Crystal  Case  Method  Remark  ⟨N_bonds⟩ (molecule–surface) [per molecule]  avg. bond length, adsorbate S to substrate Cu [Å]
adsorbate-free Cu(100) surface  ordered monolayer of the thiol C12H10S (R-SH → RS* + ½ H2, R = biphenyl-4-yl), molecular coverage 4.51 nm⁻², 2 per periodic cell  rev-vdW-DF2  without the metal adatoms that real thiolates bind  4  2.36